GaFe$_3$Cr$_2$Ge (Cmmm, orthorhombic)
functional: r2SCAN
computed bandgap: 0.00 eV